DFT results

At the PBE level, hexagonal InNi₂ (space group P6₃/mmc, #194) (under 6 GPa pressure) shows a volumetric strain of -3.938 %.
According to PBE, Ga7CCl12 (space group R-3) (at 2 GPa) has a volumetric strain of -5.777 %.
According to PBEsol, NbBGe₂ (space group R3m, #160) (under 5 GPa pressure) has a volumetric strain of -3.653 %.
At the r2SCAN level, V₅CN₄ (space group R-3m, #166) (under 3 GPa pressure) shows a volumetric strain of -0.894 %.
At the PBE level, Al₃Hf₃C₅ (space group P6₃/mmc, #194) (under 6 GPa pressure) shows a volumetric strain of -2.764 %.
At the PBE level, NiPt₂Fe (space group P4/mmm, #123) (under 1.5 GPa pressure) shows a volumetric strain of -0.694 %.
At the PBE+D3(BJ) level, ReMoW₂Se₈ (space group P3m1, #156) (under 8 GPa pressure) shows a volumetric strain of -9.799 %.
According to PBEsol, BiSrNO₂ (space group I4/mcm, #140) (under 2.5 GPa pressure) has a volumetric strain of -2.205 %.
According to PBE, YTiO₃ (space group P3m1, #156) (under 20 GPa pressure) has a volumetric strain of -11.26 %.
At the r2SCAN level, Al₂LuLaO₆ (space group P4/mmm, #123) (under 5 GPa pressure) shows a volumetric strain of -2.141 %.
At the PBEsol level, TiZnNd₂O₆ (space group P4/mmm, #123) (under 15 GPa pressure) shows a volumetric strain of -6.638 %.
According to PBE, Nb₂MgPbSr₂O₉ (space group P-3m1, #164) (under 10 GPa pressure) has a volumetric strain of -6.137 %.